Simulation summary

We ran r2SCAN on monoclinic Mo6MnFeAl4C4 in Cm (+0.8% uniaxial strain along [010]) and found that its magnetization M is 0.2 μ_B/atom.
We ran TPSS on triclinic Cd2Mn2SSe3 in P1 (+2.4% uniaxial strain along [001]) and found that its magnetization M is 0.0 μ_B/atom.
We ran r2SCAN on orthorhombic CoRh in Pnma (on the lattice of CoNi) and found that its magnetization M is 1.1 μ_B/atom.
We ran LDA on tetragonal Hf2Ir2Co2ZnIn in P-4m2 (remark: doubtful: it relaxed to a cell whose proportions differ from the given one's by over 8%) and found that its magnetization M is 0.0 μ_B/atom.
We ran LDA on tetragonal NpPd2Si2 in I4/mmm (remark: not the ground state) and found that its magnetization M is 0.7 μ_B/atom.
We ran r2SCAN on trigonal AuNiCo6In4 in P3m1 (on the lattice of AuAgCo6In4) and found that its magnetization M is 0.9 μ_B/atom.
We ran HSE06 on cubic ZrCo5 in F-43m (-2.4% uniaxial strain along [111]) and found that its magnetization M is 1.3 μ_B/atom.
When Mg2MnN3 in P-1 (-3% uniaxial strain along [001], other dimensions held) is calculated with PBEsol, the magnetization M is 0.0 μ_B/atom.
When tetragonal Co5Ni4 in I4/mmm is calculated with BEEF-vdW, the magnetization M is 1.2 μ_B/atom.
When orthorhombic HfTiMn3Ge4 in Fmm2 is calculated with r2SCAN (remark: doubtful), the magnetization M is 0.6 μ_B/atom.
We ran r2SCAN on orthorhombic YMnC2 in Cmcm (spins up-up-down-down) and found that its magnetization M is 0.0 μ_B/atom.
We ran PBE+U on tetragonal EuCu9Sn4 in I4/mcm and found that its magnetization M is 0.5 μ_B/atom.
We ran GAM on rhombohedral MgVBr6 in R-3 and found that its magnetization M is 0.1 μ_B/atom.
When cubic Ba2RuFeO6 in Fm-3m is calculated with TASK, the magnetization M is 0.5 μ_B/atom.
Measurements on Mn3Ga (cubic D0_3, Fm-3m) find a saturation moment per atom of 0.133 μB (film, 300 K, on V-buffered MgO, possible atomic disorder). We ran LDA on cubic Mn3Ga in Fm-3m (at 6 GPa) and found that its magnetization M is 0.0 μ_B/atom.
We ran r2SCAN on CrAsS4 in C2/m (started as C2/m (form 2)) and found that its magnetization M is 0.4 μ_B/atom.